Computed values

cubic N4Nb3V (Pm-3m) | PBE | magnetic moment 0.14 μB per atom
CrFe2P12 (P21/c) | PBE | volume 14.9 Å³ per atom
H2O2Zn, 2D sheet, +1% in-plane biaxial strain | PET-OMat-S (machine-learned potential) (remark: without LO-TO splitting) | highest zone-center phonon 3785 cm⁻¹
tetragonal Ge2PbSn (P-4m2) | PBEsol | volume 29.9 Å³ per atom
α-berlinite aluminium phosphate, under uniaxial strain of -1.5% in the [11-20] direction | HSE06@PBE | calculated smallest direct gap 7.730 eV
tetragonal Ba2O6SnZr (P4/mmm) | SevenNet-l3i5 (machine-learned potential) | bulk modulus 145 GPa
trigonal ClPZn2 (P3m1), +1% equibiaxial strain in (0001) | HSE06 | calculated band gap 0.47 eV
ordered As2S1.5Se1.5, 2D sheet | HSE06@PBE (remark: doubtful) | electron affinity 4.12 eV